Calculated properties

Calculations on Ti4GeSi3 [P21/m] with r²SCAN yield a crystallographic density D_x of 4.81 g cm⁻³, a decomposition energy (negative if stable) of 14 meV/atom, an atomisation energy per atom of 5.33 eV per atom and a total density of states (TDOS) at E_F of 0.23 per eV per atom.